With GGA-PBE, we obtain for stishovite (SiO$_2$) an energy relative to the P41212 phase of 193.4 meV/atom.
Calculations on beta-quartz GeO$_2$ with r²SCAN (remark: doubtful: it includes the strain energy of another functional's geometry) yield an energy relative to the P41212 phase of 73.96 meV/atom.